Computed values

At the DFT-LDA level, a slab model of the (001) surface of Mg1 Sn1 Zr1 (thickness: approx. 8 Å, indexing: ordered cell, substitution: Si for outermost Sn) shows an E_vac − EF of 4.21 eV.

According to rVV10, an ultrathin sheet of Ge1 Mn1 Se4 (P2/m, no. 10) (N = 2 layers) has an E_vac − EF of 5.59 eV.

At the rev-vdW-DF2 level, an ultrathin sheet of Hf2 Se6 Ta1 (C2/m, no. 12) (N = 2 layers) (remark: doubtful) shows an E_vac − EF of 5.16 eV.

According to DFT (PBEsol), the (10-10) surface of LaCuIn (P-62m) (6.4 Å film) has an E_vac − EF of 2.75 eV.

At the WC level, a (11-20)-oriented ordered Ba0.75Ca0.25 surface (P-6m2, no. 187) (d_slab = 6.3 Å) (remark: doubtful: a label or description may not fit the structure that was computed) shows an E_vac − EF of 2.34 eV.

According to MS-PBEl, an ultrathin sheet of Nb2 Se6 Ti1 (C2/m, no. 12) (N = 2 layers) has an E_vac − EF of 5.01 eV.

At the r2SCAN+SOC level, a (100)-oriented La1 N3 Nb1 Zr1 surface (P2_1/m, no. 11) (d_slab = 11.2 Å) shows an E_vac − EF of 2.97 eV.

According to r2SCAN+rVV10, a (10-10)-oriented rhombohedral trinickel diselenide surface (R32, no. 155) (d_slab = 5.1 Å) has an E_vac − EF of 4.95 eV.

At the r2SCAN meta-GGA level, a slab model of the (110) surface of Bi1 Ca1 Pd1 (~7 Å thick, outermost Ca replaced by La) shows an E_vac − EF of 3.62 eV.

At the HSE06 hybrid DFT level, the (10-10) face of bismuth (Bi) (P6_3/mmc, no. 194) (d_slab = 9.3 Å) shows an E_vac − EF of 4.00 eV. As measured, Bi (R-3m) has a work function of 4.32 eV (approximate, photoelectric threshold).

According to HSE06 hybrid DFT, the (11-20) surface of HfZr3Sb2P2 (P3m1) (3.8 Å film) has an E_vac − EF of 4.56 eV.

According to rev-vdW-DF2, an ultrathin sheet of Hf2 Se4 Te6 Zr3 (Cm, no. 8) (N = 2 layers) has an E_vac − EF of 5.02 eV.

At the HSEsol+SOC level, a (100)-oriented Hf1 In1 Pt1 Rh1 surface (I-4m2, no. 119) (d_slab = 8.4 Å) shows an E_vac − EF of 4.41 eV.

According to SOGGA, the (110) surface of La2IrPd (Fm-3m) (7.6 Å film) has an E_vac − EF of 2.98 eV.

According to sX-LDA, a (100)-oriented Al3 Ir1 surface (Pnma, no. 62) (d_slab = 10.6 Å) has an E_vac − EF of 5.03 eV.

At the DFT (PBEsol) level, the (010) surface of TiRu6Al5 (Cmmm) (19.0 Å film) shows an E_vac − EF of 4.76 eV.